DFT results

| crystal | space group | theory | remark | formation energy per atom [eV atom⁻¹] | measured |
|---|---|---|---|---|---|
| ScGeTe<sub>3</sub> | P-31m | r2SCAN+D3(BJ) | - | -0.78 | - |
| BNbO<sub>4</sub> | F-43m | r2SCAN+D3(BJ) | - | -2.61 | - |
| ordered Mg<sub>0.2</sub>Zn<sub>0.8</sub>Se<sub>0.8</sub>Te<sub>0.2</sub> | Cm | LDA | - | -0.71 | - |
| hafnium nitride (HfN) | P-62m | HSE06 | - | -1.50 | HfN (cubic, Fm-3m): formation enthalpy = -88.24 kcal/mol |
| TiRuAgPt | Pmmm | PBEsol | - | -0.31 | - |
| CdHg5Te6 | P31m | r2SCAN | - | -0.25 | - |
| ordered InSi<sub>0.5</sub>Ge<sub>0.5</sub>S<sub>3</sub> | Cm | r2SCAN+D3(BJ) | - | -0.65 | - |
| HgSb2S2Cl2 | C2/m | HSE06 | doubtful: it includes the strain energy of another functional's geometry | -0.45 | - |
| FePtAgNi<sub>5</sub> intermetallic | P4/mmm | HSE06 | - | -0.07 | - |
| Mg<sub>3</sub>TiRh<sub>4</sub> intermetallic | P4/mmm | HSE06 | doubtful: it includes the strain energy of another functional's geometry | -0.84 | - |
| CaBiBO<sub>4</sub> | C2/m | LDA | doubtful: it includes the strain energy of another functional's geometry | -2.48 | - |
| lithium yttrium rhodium phosphide LiYRhP | F-43m | PBEsol | - | -0.80 | - |